{"compound": "T-phase (P42/nmc) ZrO2 (101) film with 3 layers of metal ions and vacuum on both sides", "system": "hkl for a 3.6 × 3.6 × 5.2 Å cell, adsorbate-free, in-plane cell optimized, areas quoted as cleaved", "method": "PBEsol on r2SCAN+rVV10 geometries", "remark": "not checked against measurements", "E_rel of the parent crystal (reference: bulk monoclinic P21/c) [meV per cation]": 78.7}
{"compound": "acetic acid adsorbed on diamond(100)-(2×1), with one H on each dimer atom", "system": "adsorbed without dissociation, 0.99/nm²", "method": "r2SCAN+rVV10", "net Bader charge of the adsorbate [e]": -0.01, "shift in the local vacuum level above the surface upon adsorption [eV]": -0.10}
{"compound": "(101) face of alpha-cristobalite SiO2 carrying 4.9 hydroxyls per square nanometre as single silanols", "system": "N atom (in C6H19AlHfN3O2; bonded to 2 C and Hf; one of 3 alike) of the adsorbed product of the step Al-O-H* + Hf(NMe2)4 → Al-O-Hf(NMe2)3* + HNMe2 (earlier: AlMe3 monomer binds at O-H and loses Me as CH4, then H2O replaces the grafted group's Me with OH, releasing CH4 (twice)), adsorbate coverage of 0.61 per nm²", "method": "HSE06 ΔSCF on r2SCAN+rVV10 geometries", "remark": "not checked against measurements; the product may have lower forms", "N 1s binding energy shift relative to N bonded to 2 C and one Hf in gas-phase TDMAH [eV]": 0.36}
{"compound": "otherwise H-covered Si(001)-2×1 with rebonded SB steps", "system": "reaction PH3(g) → PH2* + H* (dissociative adsorption; PH2 goes to the Si atom and H to the Ge atom) at two neighbouring rebonded atoms at a step's foot (bare Si and bare Ge), 4.73 nm² cell", "method": "r2SCAN+rVV10", "d(P–Si) at the TS (bond formed) [angstrom]": 2.26, "d(H–Ge) at the TS (bond formed) [angstrom]": 1.95, "TS bond length of the P–H bond that is cleaved [angstrom]": 1.65, "lower bound on the imaginary mode frequency at the first-order saddle point [cm^-1]": 681}
{"compound": "decomposition of surface-bound H2 to 2 surface-bound hydrogen atoms on the Ni(111) facet", "method": "optB88-vdW//rev-vdW-DF2", "remark": "not checked against measurements", "reaction energy relative to isolated adsorbed species, without coadsorbate interactions [eV]": -0.79}
{"compound": "reaction Co(CH2CHCH2)* → Co* + CH2CHCH2* on Co/Si-terminated CoSi(100) precovered with 15.4 Si per nm²", "system": "surface cell area 1.17 nm²", "method": "r2SCAN+rVV10//rev-vdW-DF2", "remark": "this method puts whole depositions too far uphill; the surface itself rearranges; the layer rearranges into a higher form than its reference, and a lower one may exist; the slab's lower magnetic state isn't used", "reaction energy relative to isolated adsorbed species, without coadsorbate interactions [eV]": -1.40}
{"compound": "a free-standing (011) film of 8 cation layers cut from polar orthorhombic (Pca21) HfO2", "system": "polar axis c, with 1 × (O replaced by N on the positive face and O replaced by F on the negative face) per 37 Å² cell", "method": "r2SCAN+rVV10", "remark": "not checked against measurements; the k-mesh can miss a band edge", "depth of the bulk conduction band minimum below the vacuum level of the positive polar face [eV]": 1.45, "χ (bulk CBM, P⁻ surface) [eV]": 1.63}
{"compound": "vacant O site near the boundary between non-crystalline HfO2 and non-crystalline InGa3Zn2O8", "system": "layer: amorphous HfO2, distance from interface 1: 0.2 Å, bonded atoms: 2 Hf + 1 In, Fermi level: VBM of a-InGa3Zn2O8, reference: O2 molecules", "method": "hybrid DFT (HSE06)", "remark": "one site in one model; includes a wider rearrangement of the stack; a lower structure may be missing; not checked against measurements", "formation energy of the defect with charge q = +2 [eV]": -3.72}
{"compound": "otherwise H-saturated Si(110) surface", "system": "band of the bend of SiH bonded to Ge and two Si (mixed with the bend of SiH bonded to three Si; 2 modes per cell) at the reacting site after the step Cl* + H* → HCl(g) (at two bonded surface atoms (Si-Cl and Ge-H)), cell area 1.3 nm²", "method": "rev-vdW-DF2", "remark": "the product may have lower forms", "harmonic freq. (intensity-weighted avg.) [cm^-1]": 591}
{"compound": "amorphous Si3N4 with 4.3 NH2 and 4.3 NH per nm²", "system": "surface N atom (bonded to 3 Si; 3.7 Å below the adsorbate-free surface's top heavy atom) beside intact adsorbed Hf(NMe2)4, coverage 0.86 per nm²", "method": "HSE06 ΔSCF on r2SCAN+rVV10 geometries", "remark": "its lab check passed, but had no case like this; one small patch, and a learned potential made the glass; the surface is metastable, as it has a lower form; a bond of the surface opens", "N 1s XPS peak position on a binding-energy scale zeroed at the adsorbate-free surface's vacuum level and calibrated with one measured line [eV]": 401.28, "N 1s chemical shift referenced to the substrate's own N 1s line [eV]": 0.21}
{"compound": "single gas-phase pair of neutral O and Mo atoms", "system": "lowest state identified, spin-unrestricted SCF", "method": "scalar-relativistic r2SCAN", "number of excess majority-spin electrons at a distance of 1 Å": 2, "number of excess majority-spin electrons at a distance of 1.1 Å": 2, "number of excess majority-spin electrons at a distance of 1.2 Å": 2, "number of excess majority-spin electrons at a distance of 1.3 Å": 2, "number of excess majority-spin electrons at a distance of 1.4 Å": 2, "number of excess majority-spin electrons at a distance of 1.5 Å": 4}
{"compound": "gas-phase dissociative electron attachment e⁻ + GeCl2(NMe2) → GeCl2⁻ + NMe2", "method": "r2SCAN-D4//ωB97X-D3(BJ)", "remark": "not checked against measurements", "thermochemical threshold E_th(0 K) [eV]": -0.26}
{"compound": "product complex of the gas-phase ligand exchange Ir(C2H4)2Cp + Al(CH3)3 → Ir(C2H4)2(CH3) + Al(CH3)2Cp", "system": "total electron spin 0", "method": "r2SCAN-D4//ωB97X-D3(BJ)", "remark": "not checked against measurements", "H(298 K) − ΣH(free reactants, 298 K) [kJ mol⁻¹]": 4.2}
{"compound": "reaction Ir(cod)Cp(g) + 1/2 chd(g) → Ir(s) + cod(g) + 1/2 C6H6(g) + CpH(g)", "system": "chd: 1,3-cyclohexadiene, cod: 1,5-cyclooctadiene", "method": "CCSD(T) with measured sublimation enthalpies", "298 K reaction enthalpy [eV]": 0.29}
{"compound": "electron-impact ion-pair formation from gas-phase BF(NH2)2 giving B(NH2)2⁺ and F⁻", "method": "r2SCAN-D4//ωB97X-D3(BJ)", "remark": "not checked against measurements", "thermochemical threshold E_th(0 K) [eV]": 9.69}
{"compound": "amorphous InGaO_x (In/Ga = 1/1)", "system": "O atom (bonded to 1 In and 2 Ga; to 2 In and 2 Ga without the defect; 1.88 Å from the defect) at interstitial H (charge -1; as a hydroxyl; nearest metals In at 2.4 Å, In at 2.5 Å, Ga at 2.8 Å, In at 2.9 Å and In at 3.0 Å)", "method": "LAK on r2SCAN geometries", "remark": "such values missed their lab check; a learned potential made the glass; it may ionize in a larger cell; metals trap two of the electrons, and in HSE06 such forms are almost never as stable as charge +1; includes a lasting rearrangement of the glass", "electric quadrupole coupling constant C_Q of the O-17 nucleus [MHz]": -2.45}
{"compound": "intermediate in the aqueous cleavage of the Si-O bond of Si(OSiH3)2(SiH3)-OSiH3 (a cluster model of silicon's native oxide) by acid hydrolysis with H3O⁺", "system": "3 further explicit waters, etchant at 1 mol/L, associative path; at this point: adduct", "method": "B3LYP-D4/C-PCM", "Si(central)–O(leaving) bond length [angstrom]": 1.903}
{"compound": "amorphous InGaZnO4 quenched at 3 K/ps", "system": "Zn atom (bonded to 3 O; to 4 O without the defect; 3.18 Å from the defect) at interstitial H (charge -1; as a hydroxyl; nearest metals In at 2.5 Å, In at 2.5 Å, In at 2.7 Å, Zn at 2.8 Å and Zn at 2.8 Å)", "method": "DFT (r2SCAN)", "remark": "such values missed their lab check; a learned potential made the glass; it may ionize in a larger cell; metals trap two of the electrons, and in HSE06 such forms are almost never as stable as charge +1; includes a lasting rearrangement of the glass", "⁶⁷Zn quadrupolar coupling constant C_Q [MHz]": 47.3, "asymmetry parameter η of the electric field gradient tensor": 0.47}
{"compound": "(La, Na) co-doped Ruddlesden-Popper Sr2TiO4 (1 La and 1 Na on Sr sites per 4 formula units)", "system": "lowest-energy configuration found, relaxed to zero stress, space group Cm", "method": "r2SCAN+rVV10", "remark": "not checked against measurements", "normalized projection of the VBM onto O atoms": 0.97, "Ti weight at the conduction band minimum (CBM)": 0.95}
{"compound": "lanthanum-doped HfO2, monoclinic P21/c polymorph, 18.8% cation-site substitution, 4.69% of O sites vacant as compensation", "system": "zero stress, one Hf26La6O61 special quasirandom structure (SQS)", "method": "DFT (r2SCAN)", "mean static dielectric constant at fixed strain": 19.4, "lowest principal static dielectric constant at constant strain": 17.1, "intermediate principal clamped static permittivity ε^S": 19.6, "largest principal static ε_r at constant strain": 21.4}
{"compound": "gas-phase dissociative electron attachment e⁻ + GeMe3(dmae) → GeMe3⁻ + dmae", "system": "dmae: 2-dimethylaminoethoxo", "method": "B2GP-PLYP-D3(BJ)//ωB97X-D3(BJ)", "remark": "not checked against measurements", "thermochemical threshold E_th(0 K) [eV]": 2.98}
{"compound": "polar orthorhombic (Pca21) HfO2 with Al on 3.12% of the cation sites and F on 1.56% of the anion sites", "system": "stress-free, one quasi-random Hf31AlO63F cell, uniform polarization reversal with the polar and spacer layers swapping roles", "method": "HSE06 on r2SCAN+rVV10 geometries", "remark": "not checked against measurements; may be too low, as this method's own top may lie elsewhere", "polarization reversal barrier [meV per formula unit]": 38.3}
{"compound": "surface reaction CH3N(CH2)CH3* + O* ⟶ CH3N(CH)CH3* + OH* on the W(110) slab", "method": "harmonic transition-state theory on rev-vdW-DF2", "remark": "this method missed its lab check on barriers", "log10 of the forward rate constant in site⁻¹ s⁻¹ at 200 °C and unit coverages": -0.2, "log10 of the forward rate constant in site⁻¹ s⁻¹ at 300 °C and unit coverages": 2.1, "log10 of the forward rate constant in site⁻¹ s⁻¹ at 400 °C and unit coverages": 3.8, "log10(k_rev/s⁻¹) at 300 °C, per site at unit coverages": 8.8}
{"compound": "H-terminated 4H-SiC(0001) with bilayer steps", "system": "reaction SiHCl(g) + H* → SiH2Cl* (insertion in a surface bond) at a surface C atom at a step's edge, 2.62 nm² surface cell", "method": "r2SCAN+rVV10", "remark": "not checked against measurements", "forward reaction barrier from the adsorbed state [eV]": 1.50, "TS energy vs. separated reactants [eV]": 0.80, "reverse activation barrier E_a(rev) [eV]": 2.80}